First-principles data

| Formula | Space group | Functional | Result | measured |
|---|---|---|---|---|
| Mn2O3 | C2/c, monoclinic | r2SCAN | calculated density 5.14 g/cm^3; cohesive energy (E_coh) 5.04 eV/atom | Mn2O3 (phase not stated): density = 4.89 g/cm³ (298 K), cohesive energy = 4.76 eV per atom |
| CaNiO3 | P63/mmc, hexagonal | r2SCAN+U | calculated density 4.47 g/cm^3 | - |
| tetragonal LaOCl | - | r2SCAN | calculated density 5.36 g/cm^3; decomposition energy (negative if stable) -223 meV per atom; cohesive energy (E_coh) 6.20 eV/atom | density = 5.41 g/cm³ |
| K2PdC2 | P-3m1, trigonal | r2SCAN+rVV10 | calculated density 2.97 g/cm^3; decomposition energy (negative if stable) -6 meV per atom; cohesive energy (E_coh) 4.38 eV/atom | - |
| CsWO2N | Pbcm | r2SCAN | calculated density 5.66 g/cm^3; decomposition energy (negative if stable) 21 meV per atom; cohesive energy (E_coh) 5.61 eV/atom | - |
| ZrCl3 | Pmmn | r2SCAN+rVV10 | calculated density 3.11 g/cm^3; decomposition energy (negative if stable) 5 meV per atom; cohesive energy (E_coh) 4.59 eV/atom | ZrCl3 (hexagonal): density = 3 g/cm³ |
| Rb3TlO3 | P-1, triclinic | PBE | calculated density 4.95 g/cm^3; cohesive energy (E_coh) 3.01 eV/atom | - |
| BaRh2O4 | R-3m, rhombohedral | r2SCAN | calculated density 6.70 g/cm^3; decomposition energy (negative if stable) 59 meV per atom; cohesive energy (E_coh) 4.99 eV/atom | - |